Simulation summary

With PBEsol, we obtain for Al₄B₃As₇ (space group Imm2) a lowest q = 0 optical phonon frequency ν_opt (minus sign if imaginary) of 59.57 cm⁻¹.